At the r²SCAN level, cubic ordered Mg0.75Zn0.25O (P-43m, No. 215) (at 300 kelvin) shows a phononic part of the thermal conductivity of 41 W m⁻¹ K⁻¹, a lattice contribution to thermal conductivity in the isotopically pure limit of 44 W m⁻¹ K⁻¹, a κ_lat (grain size 100 nm) of 23 W m⁻¹ K⁻¹, a lattice contribution to the thermal diffusivity of 16 mm²/s, an isochoric volumetric heat capacity of 2.60 MJ/(m³ K) and a heat-capacity-weighted mean anharmonic linewidth relative to frequency (%) of 0.59.
According to r2SCAN+rVV10, rhombohedral GeSbTe3 (R-3, No. 148) has an average phonon frequency of the Ge atoms of 183 cm⁻¹, an average phonon frequency of the Sb atoms of 90 cm⁻¹ and an average phonon frequency of the Te atoms of 91 cm⁻¹.
At the r²SCAN level, Cu3Au-type Pt3Cr shows a mean on-site force constant Φii of Cr of 125 N/m and a mean on-site force constant Φii of Pt of 187 N/m.
According to r²SCAN, D019 MoRh3 (P63/mmc) (at 600 K) (remark: metallic, and in good metals electrons carry most of the heat; by r2SCAN, their part is 37 W/(m K) at 300 K; the lattice part leaves out scattering by electrons, so may be too high) has a phononic part of the thermal conductivity of 8.6 W m⁻¹ K⁻¹, a lattice contribution to thermal conductivity in the isotopically pure limit of 9.0 W m⁻¹ K⁻¹, a κ_lat (grain size 100 nm) of 7.3 W m⁻¹ K⁻¹, a lattice contribution to the thermal diffusivity of 2.9 mm²/s, an isochoric volumetric heat capacity of 2.91 MJ/(m³ K) and a heat-capacity-weighted mean anharmonic linewidth relative to frequency (%) of 0.83.